Sc2IrNi3 [R-3m, #166] / PBEsol / lattice constant a 4.817 Å / lattice constant c 12.49 Å